Formula, Functional, d_min (film–substrate) [Å], Interface dipole barrier [eV]
"TiB2(10-11) (P6/mmm)/MgO(100) (Fm-3m), lattice match 2", r2SCAN+rVV10, 2.24, 1.65
W(110) (Im-3m)/CuI(100) (F-43m), r2SCAN+rVV10, 2.55, -0.0959
RuO2(100) (P4_2/mnm)/GaN(110) (F-43m), r2SCAN+rVV10, 1.86, 0.314